DFT results

We ran r2SCAN + SOC on Fe2Ni8As in C2/m, monoclinic and found that its magnetic anisotropy constant is 0.13 MJ/m³, its magnetic anisotropy energy is 0.0096 meV per magnetic atom, its magnetic anisotropy field is 0.31 T, its magnetic hardness parameter is 0.39 and its bound on the energy product is 177 kJ/m³.
When Na2C2O4 in P21/c (at 300 K) is calculated with r2SCAN, the median free path (heat carriers) is 7.0 nm.
When MnPtAu6 in C2/m, monoclinic is calculated with r2SCAN + SOC, the orbital moments (spins along [1 0 −0.06], Pt) is 0.019 μB.
We ran HSE06 on interstitial H in B6As in R-3m and found that its transition level above valence band (+1/-1) is 2.72 eV and its transition level below conduction band (+1/-1) is 0.68 eV.
When CaLaAg in I4mm, tetragonal is calculated with r2SCAN, the plasma frequency is 2.66 eV, the rms Fermi velocity is 3.48 ×10⁵ m/s, the resistivity times mean free path is 26.0 ×10⁻¹⁶ Ω m², the lowest plasma frequency is 1.03 eV, the highest plasma frequency is 3.18 eV and the resistivity times mean free path along best axis is 18.7 ×10⁻¹⁶ Ω m².
We ran r2SCAN+rVV10 on hexagonal CaTa4O11 (10-12) deposited on orthorhombic ScAlN2 (010) [wurtzite (10-10)] and found that its work of separation is 2.27 J/m².
We ran r2SCAN with HSE06 band edges on Ti_Ta in wolframite-type ScTaO4 in P2/c, monoclinic (in the growth regime where the defect forms most readily) (remark: further charges may be stable) and found that its formation energy with Fermi level in mid gap is -0.05 eV.
We ran r2SCAN + SOC on CrFeCo6 in P-6m2, hexagonal and found that its magnetic anisotropy constant is 0.50 MJ/m³, its magnetic anisotropy energy is 0.034 meV per magnetic atom, its magnetic anisotropy field is 1.1 T, its magnetic hardness parameter is 0.67 and its bound on the energy product is 280 kJ/m³.